Simulation summary

Formula  Space group  System  Method  Remark  Only stable charge [e]
monoclinic BiSbTe3  P2/m  Gd(Sb) center, chemically ordered alloy  DD-RSH-CAM  this method missed its lab check  0.00